First-principles data

r²SCAN+rVV10 predicts that the removal of one surface atom as CuO(g) on Cu(111) surface carrying 18.2 adsorbed oxygen atoms per nm², with no termination before adsorption (A = 0.66 nm² per surface cell) (remark: not checked against measurements; a rebuilt layer, which a real surface needn't reach; an upper bound; r2SCAN+rVV10's magnetism here may be an artefact) has a ΔE_removal at the most favorable site found, with any ligands drawn from the surface of 6.15 eV.

HSE06 ΔSCF on r²SCAN+rVV10 geometries gives a C atom (in C4H10Al; bonded to 3 H and C; one of 2 alike) of the adsorbed product of the step O-H* + AlEt3 → O-AlEt2* + C2H6 on hydroxylated (0001) surface of α-Al2O3 with a bridging OH density of 15.3 nm⁻² (θ = 0.73 nm⁻²) (remark: not checked against measurements; the product may have lower forms) a C 1s core-level shift with respect to C bound to 3 H and one C in gas-phase triethylaluminum of -1.57 eV.

optB88-vdW//rev-vdW-DF2 predicts that the reaction CNH* → CN* + H* on Ni-terminated δ-Ni2Si(100) (axes b < a < c) (remark: the same calculation in rev-vdW-DF2 missed its lab check) has a forward activation barrier from the adsorbed reactant of 0.92 eV.

r²SCAN+rVV10 predicts that polar orthorhombic Hf0.5Zr0.5O2 (space group 29) with cation-site Al at 6.25% and compensating O vacancies on 1.56% of the O sublattice (coherent with the (001) plane of the polar phase at +2% biaxial strain, in its own most stable orientation, one SQS supercell (Hf15Zr15Al2O63)) has a cell volume normalised by the number of cation sites of 33.95 Å³ and an average biaxial film stress σf (compressive negative) of 5.4 GPa.

r²SCAN gives N substituting for O in IGZO (InGaZnO4) in P2/m (ordered cation sublattice, most stable configuration taken separately for each charge state) (remark: not checked against measurements) an algebraically smallest eigenvalue of Pij, the elastic dipole tensor, in the -1 charge state with EF at the valence-band edge (positive if the crystal expands) of -1.2 eV, an intermediate principal component of the defect elastic dipole in charge state -1, Fermi energy at the valence-band maximum, positive for a defect that expands the host of 2.4 eV and a largest principal value of the elastic dipole tensor in charge state -1 with the Fermi level at the VBM (positive for lattice expansion) of 2.7 eV.

PBEsol (partly with r²SCAN force constants) + T-matrix and Boltzmann transport gives H substituting for P in B3 aluminium phosphide (q = +2, H relaxed off-site, no electron–phonon scattering, defect density 1e20 cm⁻³) (remark: the same calculation in r2SCAN missed its lab check on dopants that give free carriers; the defect's scattering is probably a little low) a phononic thermal conductivity kph at 200 K of 45.4 W/(m K), a phononic thermal conductivity kph at 400 K of 26.6 W/(m K) and a phononic thermal conductivity kph at 600 K of 19.4 W/(m K).

r²SCAN+rVV10 gives wurtzite AlN alloyed with Ca and Si at 8.33% and 8.33% of the cation sites, respectively (film orientation (0001), +1% biaxial strain, Al40Ca4Si4N48 simulation cell, one quasi-random structure) an effective coordination number around Al of 3.9, an average bond length lav of Al of 1.900 angstrom, an effective coordination number around Ca of 4.0, an average bond length lav of Ca of 2.231 angstrom, an effective coordination number around Si of 3.9 and an average bond length lav of Si of 1.792 angstrom.

ωB97M-V without VV10//ωB97X-D3(BJ) gives gaseous InCl3(OH2) (name: aquatrichloroindium) (remark: not checked against measurements) a mean electronic polarisability at zero frequency of 12.6 Å³.

PBEsol gives polar orthorhombic Hf0.5Zr0.5O2 (space group 29) with cation-site Gd at 6.25% and compensating O vacancies on 1.56% of the O sublattice (biaxially strained (+1%) (001) film, single Hf15Zr15Gd2O63 SQS, coherent polarization reversal, O-crossing path through Pbcm (cation planes traversed)) (remark: the same calculation in r2SCAN+rVV10 missed its lab check; real films switch at far lower fields) an intrinsic coercive field from the maximum slope of the switching path, forward of 16.8 MV/cm and an intrinsic switching field from the maximum slope of the energy path, backward of 16.3 MV/cm.

rev-vdW-DF2 gives the H dissociation step SiH2N(C(CH3)(NCH(CH3)2))(CH(CH3)2)(ad) → SiHN(C(CH3)(NCH(CH3)2))(CH(CH3)2)(ad) + H(ad) on the Ni/Si-terminated NiSi(111) slab (remark: this method missed its lab check; the surface itself rearranges) a forward activation barrier from the adsorbed reactant of 0.17 eV.

ωB97M-V//ωB97X-D3(BJ) predicts that the gas-phase dissociation Ru(allyl)2⁺ → Ru(allyl) + allyl⁺ (remark: not checked against measurements; unsure, as CCSD(T) disagrees) has a dissociation energy D_0 of 4.60 eV.

r²SCAN + T-matrix and Boltzmann transport gives interstitial Si in zinc-blende InP in F-43m (charge +2, no free-carrier scattering, 1e20 defects/cm³, 300 K, relaxation-time approximation) (remark: this method missed its lab check on dopants that give free carriers; the defect's scattering is probably a little low) a frequency below which phonons carry 50% of the heat of 1.1 THz and a phonon mean free path ℓ at which the normalised accumulated κ is 50% of 670 nm.

LAK + Boltzmann transport with a constant mean free path predicts that YPdSi in Pmmn (structure optimized with r2SCAN, axes chosen so that b > c > a) (remark: the same calculation in r2SCAN missed its lab check; so anisotropic that a polycrystal's value can lie far from the mean) has an apparent Hall density at T = 295 K based on the magnitude of the average RH of 1.50 ×10²² cm⁻³ and a Hall mobility at 295 K divided by the mean free path in nm of 1.61 cm2/V·s.

transition-state theory on rev-vdW-DF2//r²SCAN+rVV10 gives the reaction [CH2O]* + Mo(NtBu)2(NMe2)2 → NMe2* + [CH2O]Mo(NtBu)2(NMe2)* (Mo(NtBu)2(NMe2)2 = bis(tert-butylimido)bis(dimethylamido)molybdenum) at a full inhibitor layer of trimethoxy(propyl)silane (bound by Si(nPr)(OMe)3 → SiC5H13O2* + CH2O* + ½ H2; 2.0 per nm²) on clean (110) surface of tungsten (supercell area 1.48 nm², p_gas = 10 Pa) (remark: not checked against measurements; an unconfirmed saddle; the product can fall back, so it assumes a further step that takes 1 s; with estimated vibrations) a log10 of the site-normalised net rate (s⁻¹) at 150 °C, parallel reactions not considered of -34.9, a log10 of the site-normalised net rate (s⁻¹) at 250 °C, parallel reactions not considered of -32.0 and a log10 of the site-normalised net rate (s⁻¹) at 350 °C, parallel reactions not considered of -30.0.

r²SCAN-D4//ωB97X-D3(BJ) gives the gas-phase dissociative electron attachment e⁻ + ZrCl4(NHMe2) → ZrCl3(NHMe2)⁻ + Cl (remark: not checked against measurements; a ground state's spin is unsure) a thermochemical threshold at 0 K of 4.05 eV.

r²SCAN predicts that I4/mmm Pt2Si(112) with one adsorbed N atom per cell (137 Å² surface supercell) (remark: not checked against measurements) has a fraction of reflected electrons with conserved in-plane wavevector of 0.58 and a probability of electron reflection into another band of 0.38.